DFT results

According to GGA-PBE, orthorhombic Ta4Cu3Al3Si2 [Amm2] has a ΔE_f of -0.3 eV/atom. At the r²SCAN level, orthorhombic RbH2AsO4 [Fdd2] shows a magnetization M of 0.0 μ_B/atom. At the r2SCAN+rVV10 level, Cs3Bi2Cl9 [R-3m] shows a magnetization M of 0.0 μ_B/atom. When NbS3 (type II, P21/m) is measured, the band gap is 0.38 eV (Peierls gap 2Δ of the charge-density-wave state). At the HSE level, NbS3-I shows a calculated lowest direct bandgap of 1.40 eV. In the lab, V2N (P-31m) shows a density of 5.99 g/cm³ (specific gravity). According to r2SCAN+rVV10, hexagonal V2N has a ρ of 6.25 g cm⁻³, an energy above the convex hull of competing phases of -119 meV per atom, an E_coh per atom of 6.03 eV/atom and a D(E_F) of 0.51 per eV per atom. According to GGA-PBE, OsAsSe [P213] has a magnetization M of 0.1 μ_B/atom. According to r2SCAN+rVV10, tetragonal CsCdAs [P4/nmm] has a ρ of 5.74 g cm⁻³, an energy above the convex hull of competing phases of -88 meV per atom and an E_coh per atom of 2.29 eV/atom. At the r2SCAN+rVV10 level, TlCl3 [P63/m] shows a calculated bandgap of 2.1 eV.